Crystal  Space group  Case  Theory  Remark  Result  lab value
Ba₃Cu₂O₁₀PtY₂  C2/m  -  r2SCAN+U  -  ΔHf -2.49 eV per atom  -
AlGaS₃  Cc  bands: hse06, direction: fastest, kelvin: 300, field: 100, length: 50, height: 0.35  ensemble Monte Carlo (on r2SCAN's valleys corrected by HSE06, with an input set by hand)  with an input chosen by hand  maximum electron drift velocity 1.25 10⁷ cm/s; electric field to reach 90% of the maximum electron drift velocity 93 kV/cm; electric field at peak electron drift velocity 130 kV/cm; electron velocity roll-off from the peak field Ep to 2E_p 28 %; electron drift velocity at 100 kV/cm 1.17 10⁷ cm/s; electron ⟨E⟩ at 100 kV/cm 0.096 eV  -
B3 calcium selenide  -  -  r2SCAN meta-GGA  -  high-frequency dielectric constant 3.65  CaSe (rock-salt, Fm-3m): electronic permittivity = 5.04
RbPb2Sn2  I4/mmm  (101) surface  r2SCAN+rVV10  -  specific surface energy 0.41 J/m2  -